Calculated properties

r²SCAN run on TiAuIn (space group F-43m) finished: G-modulus = 47.1 GPa, Young's modulus E = 125 GPa, Poisson's ratio (μ) = 0.32, calculated density = 9.60 g/cc, bulk modulus (K) = 118 GPa, universal anisotropy factor AU = 0.35
r²SCAN run on CaFeNiAs2 (space group I-4m2, #119) finished: G-modulus = 28.4 GPa, Young's modulus E = 74.5 GPa, Poisson's ratio (μ) = 0.31, calculated density = 5.82 g/cc, bulk modulus (K) = 57.3 GPa, universal anisotropy factor AU = 1.9
r²SCAN run on Ba2NiIrZn6 (space group R-3m, #166) finished: G-modulus = 27.0 GPa, Young's modulus E = 70.9 GPa, Poisson's ratio (μ) = 0.31, calculated density = 7.09 g/cc, bulk modulus (K) = 62.7 GPa, universal anisotropy factor AU = 4.3
r²SCAN run on La2MoN4 (space group P21/c) finished: G-modulus = 53.9 GPa, Young's modulus E = 141 GPa, Poisson's ratio (μ) = 0.31, calculated density = 6.34 g/cc, bulk modulus (K) = 122 GPa, universal anisotropy factor AU = 0.32
r²SCAN run on Sc5Rh4Ir (space group P4/mmm, #123) finished: G-modulus = 66.3 GPa, Young's modulus E = 174 GPa, Poisson's ratio (μ) = 0.31, calculated density = 8.32 g/cc, bulk modulus (K) = 157 GPa, universal anisotropy factor AU = 0.02
r²SCAN run on barium hexafluorozirconate (space group Cmme, #67) finished: G-modulus = 27.1 GPa, Young's modulus E = 71.2 GPa, Poisson's ratio (μ) = 0.32, calculated density = 4.74 g/cc, bulk modulus (K) = 54.5 GPa, universal anisotropy factor AU = 4.3
r²SCAN run on Dion–Jacobson layered perovskite rubidium calcium niobate finished: G-modulus = 34.2 GPa, Young's modulus E = 92.1 GPa, Poisson's ratio (μ) = 0.35, calculated density = 4.37 g/cc, bulk modulus (K) = 92.5 GPa, universal anisotropy factor AU = 14
r2SCAN+U run on Ca2CrZrO6 (space group P2_1/c, #14) finished: G-modulus = 99.0 GPa, Young's modulus E = 251 GPa, Poisson's ratio (μ) = 0.27, calculated density = 4.53 g/cc, bulk modulus (K) = 179 GPa, universal anisotropy factor AU = 0.12
r²SCAN run on GeRuSe (space group Pmn2_1, #31) finished: G-modulus = 97.3 GPa, Young's modulus E = 237 GPa, Poisson's ratio (μ) = 0.22, calculated density = 8.07 g/cc, bulk modulus (K) = 137 GPa, universal anisotropy factor AU = 0.38
r²SCAN run on Sc2TiPt9 (space group P4/mmm) finished: G-modulus = 104 GPa, Young's modulus E = 271 GPa, Poisson's ratio (μ) = 0.30, calculated density = 16.9 g/cc, bulk modulus (K) = 231 GPa, universal anisotropy factor AU = 0.27
r²SCAN run on CuMgZn2Se4 (space group I-42m, #121) finished: G-modulus = 15.5 GPa, Young's modulus E = 42.9 GPa, Poisson's ratio (μ) = 0.38, calculated density = 4.82 g/cc, bulk modulus (K) = 61.2 GPa, universal anisotropy factor AU = 1.6
r2SCAN+rVV10 run on C16H28Co2N2O22P4 (space group P-1) finished: G-modulus = 12.3 GPa, Young's modulus E = 32.1 GPa, Poisson's ratio (μ) = 0.30, calculated density = 2.08 g/cc, bulk modulus (K) = 22.8 GPa, universal anisotropy factor AU = 3.6